Relaxed structures from a DFT study of interstitial Ga in GaP (F-43m)

They can include metastable forms, forms that only their symmetry keeps from distorting, and reference structures, such as a clean host or a free molecule. Many lattices were held, and may come from another functional. Learned potentials proposed many of the starting structures, and made any amorphous part.

A supercell with the defect (109 Ga and 108 P atoms, charge +3), relaxed in r2SCAN:
217
Lattice="0 0 16.3558 0 16.3559 0 -16.3559 0 0" pbc="T T T"
P -4.124 1.392 1.334
P -1.392 4.124 1.334
P -14.965 12.232 1.337
P -12.232 14.965 1.337
P -14.982 1.374 1.352
P -9.532 1.365 1.361
P -12.253 4.103 1.379
P -6.822 4.098 1.357
P -14.991 6.824 1.361
P -9.538 6.818 1.364
P -4.098 6.822 1.357
P -12.258 9.534 1.359
P -6.818 9.538 1.364
P -1.365 9.532 1.361
P -9.534 12.259 1.359
P -4.103 12.253 1.379
P -6.824 14.991 1.361
P -1.373 14.982 1.352
Ga -13.466 0 2.726
Ga -8.178 0 2.726
Ga -2.891 0.001 2.725
Ga 0 0 2.726
Ga -10.872 2.736 2.722
Ga -5.485 2.736 2.729
Ga -0.001 2.891 2.725
Ga -13.62 5.483 2.722
Ga -8.178 5.458 2.726
Ga -2.737 5.485 2.729
Ga -10.897 8.177 2.726
Ga -5.458 8.179 2.726
Ga 0 8.178 2.726
Ga -13.619 10.871 2.73
Ga -8.178 10.897 2.726
Ga -2.736 10.872 2.722
Ga 0 13.466 2.726
Ga -10.871 13.619 2.73
Ga -5.483 13.62 2.722
P -12.232 1.39 4.117
P -6.824 1.365 4.091
P -1.373 1.373 4.099
P -14.966 4.123 4.116
P -9.535 4.097 4.093
P -4.104 4.104 4.071
P -12.259 6.821 4.093
P -6.818 6.818 4.087
P -1.365 6.824 4.091
P -14.99 9.531 4.091
P -9.537 9.537 4.088
P -4.097 9.535 4.093
P -1.39 12.232 4.117
P -12.252 12.251 4.074
P -6.821 12.259 4.093
P -14.981 14.982 4.1
P -9.531 14.99 4.091
P -4.123 14.966 4.116
Ga -5.483 0.004 5.462
Ga -13.614 2.742 5.468
Ga -8.18 2.732 5.458
Ga -10.898 5.458 5.455
Ga -5.467 5.467 5.464
Ga -0.004 5.483 5.462
Ga -13.623 8.175 5.459
Ga -8.177 8.177 5.458
Ga -2.732 8.18 5.458
Ga -16.351 10.871 5.462
Ga -10.888 10.888 5.465
Ga -5.458 10.898 5.455
Ga -8.175 13.623 5.459
Ga -2.742 13.614 5.468
Ga -10.871 16.351 5.463
Ga 0 0 5.616
Ga -2.833 2.833 5.557
Ga -13.523 13.523 5.559
P -4.103 1.347 6.829
P -14.965 1.39 6.85
P -9.534 1.367 6.823
P -12.259 4.097 6.823
P -6.817 4.091 6.817
P -1.347 4.103 6.829
P -14.989 6.821 6.823
P -9.539 6.816 6.817
P -4.091 6.817 6.817
P -12.264 9.538 6.818
P -6.816 9.539 6.817
P -1.367 9.534 6.823
P -15.008 12.252 6.83
P -9.538 12.264 6.818
P -4.096 12.259 6.823
P -12.252 15.008 6.83
P -6.821 14.988 6.823
P -1.389 14.965 6.85
Ga -8.177 0 8.184
Ga -2.736 0.004 8.209
Ga -10.898 2.729 8.184
Ga -5.467 2.737 8.192
Ga -0.004 2.736 8.209
Ga -13.626 5.458 8.184
Ga -8.179 5.456 8.183
Ga -2.737 5.467 8.192
Ga -10.899 8.176 8.183
Ga -5.456 8.179 8.182
Ga 0 8.177 8.184
Ga -13.617 10.888 8.194
Ga -8.176 10.899 8.183
Ga -2.729 10.898 8.184
Ga -16.351 13.619 8.21
Ga -10.888 13.617 8.194
Ga -5.457 13.626 8.184
Ga -13.619 16.351 8.21
P -12.258 1.367 9.547
P -6.818 1.362 9.544
P -1.365 1.365 9.55
P -14.989 4.097 9.547
P -9.54 4.091 9.542
P -4.092 4.092 9.542
P -12.265 6.816 9.543
P -6.816 6.816 9.541
P -1.362 6.818 9.544
P -14.994 9.537 9.545
P -9.54 9.54 9.542
P -4.091 9.54 9.542
P -12.264 12.264 9.544
P -6.816 12.265 9.542
P -1.367 12.258 9.547
P -9.537 14.994 9.545
P -4.097 14.989 9.547
P -14.99 14.99 9.551
Ga -10.897 0 10.904
Ga -5.459 0 10.903
Ga 0 0 10.904
Ga -13.624 2.732 10.902
Ga -8.178 2.731 10.904
Ga -2.733 2.733 10.905
Ga -10.899 5.456 10.903
Ga -5.457 5.457 10.905
Ga 0 5.459 10.903
Ga -13.624 8.177 10.904
Ga -8.178 8.178 10.904
Ga -2.731 8.178 10.904
Ga -10.899 10.899 10.906
Ga -5.456 10.899 10.903
Ga 0 10.897 10.904
Ga -13.623 13.623 10.907
Ga -8.177 13.624 10.904
Ga -2.732 13.624 10.901
P -14.991 1.365 12.258
P -9.538 1.362 12.264
P -4.098 1.368 12.26
P -12.265 4.091 12.265
P -6.817 4.092 12.265
P -1.369 4.098 12.26
P -14.994 6.818 12.264
P -9.54 6.816 12.266
P -4.092 6.817 12.265
P -12.265 9.539 12.266
P -6.816 9.54 12.266
P -1.362 9.538 12.264
P -14.989 12.259 12.261
P -9.539 12.265 12.266
P -4.091 12.265 12.265
P -12.259 14.988 12.261
P -6.818 14.994 12.264
P -1.365 14.991 12.258
Ga -13.62 0.004 13.598
Ga -8.179 0 13.623
Ga -16.353 2.737 13.597
Ga -10.89 2.737 13.615
Ga -5.459 2.73 13.623
Ga -13.618 5.467 13.615
Ga -8.177 5.457 13.625
Ga -2.73 5.459 13.623
Ga -10.899 8.179 13.626
Ga -5.457 8.177 13.625
Ga 0 8.178 13.623
Ga -13.626 10.898 13.624
Ga -8.179 10.899 13.626
Ga -2.737 10.89 13.615
Ga -10.898 13.626 13.624
Ga -5.467 13.618 13.615
Ga -0.004 13.62 13.598
Ga -2.736 16.353 13.597
P -12.253 1.347 14.979
P -6.822 1.368 14.984
P -1.392 1.392 14.958
P -15.011 4.104 14.978
P -9.54 4.092 14.99
P -4.098 4.098 14.983
P -12.265 6.817 14.991
P -6.817 6.817 14.99
P -1.369 6.822 14.984
P -14.989 9.535 14.985
P -9.54 9.54 14.991
P -4.092 9.54 14.99
P -12.259 12.259 14.985
P -6.817 12.265 14.991
P -1.347 12.253 14.979
P -14.966 14.966 14.959
P -9.535 14.989 14.985
P -4.104 15.011 14.978
Ga -0.001 0.001 16.191
Ga -13.524 2.833 16.248
Ga -2.833 13.524 16.248
Ga -10.873 0.004 16.346
Ga -8.177 2.733 16.349
Ga -2.744 2.744 16.338
Ga -16.353 5.485 16.345
Ga -10.89 5.467 16.344
Ga -13.624 8.18 16.349
Ga -2.733 8.177 16.349
Ga -5.467 10.89 16.345
Ga -0.004 10.872 16.346
Ga -13.614 13.614 16.34
Ga -8.18 13.624 16.349
Ga -5.485 16.353 16.345
Ga -5.459 5.459 16.351
Ga -8.178 8.178 16.351
Ga -10.898 10.898 16.353
